First-principles data

Q: What does r²SCAN+rVV10 and r²SCAN give for ordered Sn0.5Ge0.5S [Pmc21]?
A: The largest longitudinal e is 1.04 C/m², the largest longitudinal d is 18.4 pC/N, the largest shear d is 13.2 pC/N, the size of hydrostatic d is 21.1 pC/N, the largest longitudinal g is 66.7 mV m/N and the largest thickness coupling k2 is 7.2 %.

Task: estimate the HSE result for Co2As2O5 [P-1].
Answer: electronic permittivity 3.87, refractive index 1.97, birefringence 0.096, reflectance below the gap 0.106 and electronic polarisability 14.1 Å³ per formula unit

Q: What does r²SCAN+U and HSE06 give for NiTiTeO6 [P-31c]?
A: The highest polar longitudinal frequency is 757 cm-1.

Q: What does r²SCAN give for ErScS3 [Pnma]?
A: The rms displacement along one axis at 0 K (Er) is 0.038 Å, the rms displacement along one axis at 0 K (Sc) is 0.046 Å and the rms displacement along one axis at 0 K (S) is 0.052 Å.

Task: estimate the r²SCAN+U result for BaCoCr2O8 [C2/m] (remark: has imaginary modes; without LO-TO splitting).
Answer: highest zone-center phonon frequency 978 cm-1

Q: What does r²SCAN give for Sr5NbN5 [Pbcm]?
A: The electronic permittivity is 5.53, the ionic permittivity is 11.2, the refractive index is 2.35, the birefringence is 0.037, the reflectance below the gap is 0.163 and the electronic polarisability is 30.2 Å³ per formula unit.

Task: estimate the r²SCAN+rVV10 result for Cs2AgAuCl6 [I4/mmm].
Answer: rms displacement along one axis at 0 K (Cs) 0.052 Å, rms displacement along one axis at 0 K (Ag) 0.046 Å, rms displacement along one axis at 0 K (Au) 0.036 Å and rms displacement along one axis at 0 K (Cl) 0.066 Å

Task: estimate the r²SCAN result for RbCaH3 [Pm-3m].
Answer: highest polar longitudinal frequency 1231 cm-1

Q: What does r²SCAN give for Ba2CuTaO6 [Fm-3m] (T/K = 300)?
A: The lattice thermal conductivity is 7.6 W/(m K), the isotopically pure lattice thermal conductivity is 7.7 W/(m K), the lattice thermal conductivity in 100 nm grains is 5.1 W/(m K), the lattice thermal diffusivity is 2.9 mm²/s, the isochoric heat capacity is 2.61 MJ/(m³ K) and the heat capacity weighted anharmonic linewidth percent of frequency is 1.7.

Q: What does r²SCAN give for NdNi2As2 [P4/nmm]?
A: The plasma energy (a) is 4.3 eV and the plasma energy (c) is 3.2 eV.

Task: estimate the PBEsol + spin-orbit coupling result for Ba2BiSb2 [Immm].
Answer: highest phonon energy 16 meV

Q: What does r²SCAN+rVV10 give for ottemannite Sn2S3 [Pnma]?
A: The highest mode slope is 5.5 cm-1/GPa, the highest mode Gruneisen parameter is 0.46, the least Gruneisen parameter of modes from 50 cm-1 is -0.69 and the bulk modulus is 27 GPa.

Task: estimate the r²SCAN result for monazite-type BiPO4.
Answer: static dielectric constant 47.2

Task: estimate the r²SCAN and HSE06 result for SrGeRuO5 [C2/c].
Answer: static dielectric constant 14.6

Task: estimate the r²SCAN + spin-orbit coupling result for PbFCl-type PbIF.
Answer: undoped Seebeck coefficient with scattering by density of states (900 K) -991 μV/K

Task: estimate the r²SCAN+rVV10 result for ZrP2S7 [Fddd] (T/K = 600).
Answer: lattice thermal conductivity (a) 0.81 W/(m K), lattice thermal conductivity (b) 1.1 W/(m K) and lattice thermal conductivity (c) 1.5 W/(m K)